crystal & case & theory & remark & solution energy (against a free Al atom) [eV] \\
\hline
an extra Al atom in amorphous GeO2 & charge +1, Fermi level at mid-gap, mean over cells' lowest sites & DD-PBE0 on r2SCAN geometries & not checked against measurements; a learned potential made the glass & -7.95 \\